First-principles data

## Ca2Pd3Au (R-3m), neutral calcium antisite on the gold site (Ca_Au), calculated in a cell of 24 atoms
LDA (VWN) results
DOS within ~0.4 eV of EF: 0.424 states/eV per atom